At the DFT-r2SCAN level, Mn4CN (space group P-6m2, no. 187) shows an E_form of -0.1 eV/atom.

According to DFT-r2SCAN, AlTiTaO6 (space group P2_12_12, no. 18) has an E_form of -3.3 eV/atom.

According to DFT-r2SCAN, La5Ni2As (space group P2_12_12_1, no. 19) has an E_form of -0.6 eV/atom.

According to r²SCAN+rVV10, KLi2AlSi4O10F2 (space group C2, no. 5) has an E_form of -3.1 eV/atom.

According to DFT-PBEsol, Lu4Co4Tl3Ga (space group Pmm2, no. 25) has an E_form of -0.3 eV/atom.

At the r²SCAN+U level, MgNi2O4 (space group Imma, no. 74) shows an E_form of -1.6 eV/atom.

According to DFT-r2SCAN, zircon-type GdVO4 has an E_form of -3.3 eV/atom.

At the r²SCAN+rVV10 level, NiPtS2 (space group P4_2/m, no. 84) shows an E_form of -0.5 eV/atom.

According to r²SCAN+U+rVV10, Mg2O(SO4) (space group I4_1/amd, no. 141) has an E_form of -2.3 eV/atom.

At the r²SCAN+rVV10 level, MgInSe2 (space group I4/mmm, no. 139) (spin-unpolarized) shows an E_form of -1.0 eV/atom.

According to r²SCAN+U, hexagonal LuMnO3 (space group P6_3cm, no. 185) has an E_form of -3.0 eV/atom.

At the r²SCAN+rVV10 level, Al(NO3)2F (space group Cmcm) shows an E_form of -1.2 eV/atom.

According to r²SCAN+U, Sr7Cu4Tc6O21 (space group P2/c, no. 13) has an E_form of -2.2 eV/atom.

Experiment gives Ge3N4 (phase not stated) a formation enthalpy of -15.1 kcal/mol (298 K). According to DFT-r2SCAN, Ge3N4 (space group Pnma, no. 62) has an E_form of -0.1 eV/atom.

According to DFT-r2SCAN, Li6Nb4Mn5H30 (space group Imm2, no. 44) has an E_form of -0.2 eV/atom.

At the DFT-r2SCAN level, Sc4Ni2In3Si (space group Cmmm, no. 65) shows an E_form of -0.6 eV/atom.

According to r²SCAN+rVV10, GeTaSe4 (space group Cmc2_1, no. 36) has an E_form of -0.5 eV/atom.

At the DFT-r2SCAN level, Nb3Mn3ZnSi2 (space group P-6, no. 174) shows an E_form of -0.4 eV/atom.

According to r²SCAN+rVV10, AgSiTe2 (space group P43212) has an E_form of -0.1 eV/atom.

At the r²SCAN+rVV10 level, CuMgCrTe3 (space group P-6c2, no. 188) shows an E_form of -0.5 eV/atom.

According to DFT-r2SCAN, BaNi2Fe2N4 (space group Pm) has an E_form of -0.3 eV/atom.

At the r²SCAN+rVV10 level, NiSnSb2S6 (space group P21/c) shows an E_form of -0.4 eV/atom.

According to DFT-PBEsol, FeNi2Ge3 (space group Pnma, no. 62) has an E_form of -0.3 eV/atom.

At the DFT-r2SCAN level, Ti3Nb2Sb (space group P-3c1, no. 165) shows an E_form of -0.3 eV/atom.

At the r²SCAN+rVV10 level, Cd3Pt(OH)6F2 (space group C2/m, no. 12) shows an E_form of -1.2 eV/atom.

According to DFT-r2SCAN, Cu2HfO3 (space group R3c, no. 161) has an E_form of -2.0 eV/atom.

According to r²SCAN+rVV10, BiCrBPTe6 (space group P1, no. 1) has an E_form of -0.2 eV/atom.

According to DFT-r2SCAN, Cu10In4Ga5AlS20 (space group P1, no. 1) has an E_form of -0.7 eV/atom.

At the r²SCAN+rVV10 level, BiRuF7 (space group P21/c) shows an E_form of -2.3 eV/atom.

At the DFT-r2SCAN level, GaMo3N5 (space group P31m, no. 157) shows an E_form of -0.5 eV/atom.

According to DFT-r2SCAN, Y3CuO5 (space group P2_1/m, no. 11) (spin-unpolarized) has an E_form of -3.2 eV/atom.

At the DFT-r2SCAN level, AgMg2(PO4)2 (space group P2_1/c, no. 14) shows an E_form of -2.4 eV/atom.